compound & symmetry & system & method & remark & result \\
\hline
CaCoNiSi$_{2}$ & #119 & - & r2SCAN+rVV10 & - & calculated energy band gap 0.00 eV \\
TiSi3C4 & P3m1 & P substituting for C (site 4 of 8), 12.5% P & HSE06 & doubtful: the moment doesn't fit the electron count, so bands are partly filled on this k-mesh & calculated largest eigenvalue gap in the neighborhood of the Fermi level 0.831 eV; calculated E$_{gap}$ (HOMO-LUMO) 0.000 eV; cell spin magnetic moment 0.625 Bohr magnetons; largest local spin magnetic moment μ$_{spin}$ 0.186 Bohr magnetons \\
MoIr$_{8}$ & - & (100) slab, thickness ≈ 8 Å, indexed as {110} in the underlying cubic cell, Pd substituted for the outermost Ir & PBEsol & - & work function Φ 4.74 eV \\
NiBi$_{2}$(001) surface & #205 & 9.7-Å-thick slab & HISS & - & work function Φ 4.11 eV \\
Zr$_{3}$Mn$_{2}$Zn(110) surface & #123 & 4.5-Å-thick slab & r2SCAN & doubtful: it includes the strain energy of another functional's geometry & γ$_{surf}$ 1.45 J m⁻² \\
Fe4CoPdNi2 & Pm & neutral Fe-on-Co antisite (site 2 of 2), 48-atom cell, from the pure elements & PBEsol & - & formation energy E$_{f}$ 0.27 eV \\
V$_{3}$Mo$_{5}$N$_{8}$ & #187 & - & HSE06 & - & enthalpy of formation -0.68 eV per atom \\
Sn$_{2}$Te$_{3}$ & #166 & neutral vacancy on the Te sublattice ($\mathrm{V_{Te}}$) (3-fold site), 35-site supercell & rVV10 & - & DOS within ~0.4 eV of E$_{F}$ 0.601 states/eV per atom \\
Hf$_{2}$NiZnN & #129 & - & HSE12 & - & DOS within ~0.2 eV of E$_{F}$ 0.304 states/eV per atom \\
Ta$_{2}$BSe$_{2}$ & #166 & two-dimensional structure, 1-layer & HSE06+D3(BJ) & - & calculated energy band gap 0.00 eV \\
TiAu & - & (100) slab, ≈14 Å thick, Au → Cu substitution at the outermost Au sites & HSE12s & - & calculated energy band gap 0.00 eV \\
Y$_{2}$Au$_{3}$Al$_{4}$Sn & #115 & neutral Al-on-Y antisite ($\mathrm{Al_{Y}}$), 40-site supercell & MS0 & - & DOS within ~0.4 eV of E$_{F}$ 0.303 states/eV per atom \\
Ta5NbAs3P3 & P3m1 & neutral O interstitial, 36-atom cell, from the pure elements & r2SCAN+D3(BJ) & - & formation energy E$_{f}$ -2.29 eV \\
VTaC2 & P4mm & neutral Ta-on-V antisite (site 3 of 3), 48-atom cell, from the pure elements & PBEsol & - & formation energy E$_{f}$ -0.41 eV \\
MgCd$_{4}$Se$_{5}$ & - & (010) slab, thickness ≈ 9 Å, indexed as {110} in the underlying cubic cell, Te substituted for the outermost Se & HISS & - & calculated energy band gap 2.53 eV \\
TaMnRuGa & F-43m & - & PET-OMat-S (machine-learned potential) & - & lowest q = 0 optical phonon frequency ν$_{opt}$ (minus sign if imaginary) 162.2 1/cm \\